Computed values

* pyridine/Au(111), clean surface, coverage 0.86 per nm², intact: rev-vdW-DF2 (remark: the real surface's reconstruction is left out) shortest bond from adsorbate N to surface Au 2.34 Å